Calculated properties

Within LAK on r2SCAN geometries, an O atom (bonded to 1 In, 1 Ga and 1 Zn at 1.81 to 2.04 Å) in amorphous In-Ga-Zn oxide (In:Ga:Zn = 2:2:1) (defect-free, quenched sample 5) (remark: such values missed their lab check; a learned potential made the glass) is found to have a nuclear quadrupole coupling constant C_Q of ¹⁷O of 5.90 MHz. Within r²SCAN, F on N's site next to Sn on Ga's site in wurtzite GaN (P63mc) (charge +1, atom: Sn with 3 N at 2.12 Å and 1 F at 2.75 Å, part of the defect) is found to have a QTAIM atomic charge of Sn in the ground state of 1.18 e. Within ωB97M-V//r2SCAN+rVV10, the reaction Zr(NMe2)4 → ZrC8H24N4(H)* (in which the surface's O-H bond parts, with what it took from the surface in brackets; Zr(NMe2)4 = tetrakis(dimethylamido)zirconium) on non-crystalline HfO₂ with 6.7 surface OH groups per square nanometer (lateral cell area: 1.19 nm²) (remark: r2SCAN+rVV10 missed its lab check on barriers; from a constrained structure, not a true saddle; one patch of a glass that a learned potential made) is found to have a transition-state energy relative to the separated reactants of -2.60 eV. Within PBE0-D3(BJ)//ωB97X-D3(BJ), free-electron attachment to vapor-phase CF₃CH=CHF with dissociation into CF₃CHCH and F⁻ (parent molecule: (E)-1,3,3,3-tetrafluoropropene) (remark: not checked against measurements) is found to have a thermodynamic energy threshold E_thr at 0 K of 2.05 eV. Within r2SCAN with HSE06 band edges, an interstitial sodium atom in wurtzite BeO (P6₃mc, hexagonal) (chemical potentials referenced to the elemental phases) (remark: a lower state may be missing; not checked against measurements) is found to have a formation energy for E_F in the middle of the band gap of 6.09 eV and a favored charge state for the Fermi level at the gap center of 1 e. Within HSE06 on r2SCAN geometries, the intrinsic stacking fault on (111) in cubic SiC (F4̄3m, cubic) (in-plane biaxial strain of −2% (negative = compressive), periodic array with 51 Å spacing) (remark: not checked against measurements) is found to have a computed band gap of the unfaulted crystal of 2.103 eV. the product complex of the gas-phase oxygen transfer Ru(C6H6) + N2O → RuO(C6H6) + N2 (triplet) was studied in r2SCAN-D4//ωB97X-D3(BJ) (ωB97X-V for some structures) (remark: not checked against measurements), where its ΔH_298 with respect to the isolated reactants equals -325.8 kJ/mol. An O atom (bonded to 3 In and 1 Ga at 1.95 to 2.26 Å) in amorphous InGaZnO4 (cooled at 3 K/ps) (defect-free, quenched sample 7) was studied in HSE06 on r2SCAN geometries (remark: such values missed their lab check; a learned potential made the glass), where its nuclear quadrupole coupling constant C_Q of ¹⁷O equals 2.59 MHz.